First-principles data

Formula & Space group & Method & Remark & Highest zone-center phonon frequency [cm⁻¹] \\
\hline
ordered Mg0.125Zn0.875S0.5Se0.5 & P3m1 & PET-OMat-S (machine-learned potential) & without LO-TO splitting & 349 \\